formula; symmetry; case; functional; mean density of states in a window of roughly ±0.4 eV centred on EF [states/eV per atom]
Sc3Ru2Pt; P-3m1; neutral Pt vacancy, 36-atom cell; r2SCAN+SOC; 0.479
orthorhombic WAlO4; Cmmm, #65; -; DFT (LDA); 0.195
CaLaInSn; F-43m; -; HISS; 0.507
Sn5SiGe6; P1; Ga substituting for Sn (next to 3 Ge and 1 Sn), 1 in 10; rev-vdW-DF2; 0.166
trigonal Ta4Nb2C3; P3m1, #156; neutral B interstitial defect (B(i)), 36 atoms per supercell; hybrid DFT (HSE06); 0.225
rhombohedral Pt4Au3; R-3m, #166; substitutional Pd on the Pt site (PdPt) (site 1 of 2), x_Pd = 6.25%; DFT-PBEsol; 0.962
cubic WRu2Zn; Fm-3m, #225; neutral missing W atom (VW), 32 atoms per supercell; DFT (r2SCAN); 0.490
cubic Pd7Au; Fm-3m, #225; -; rev-vdW-DF2+SOC; 1.582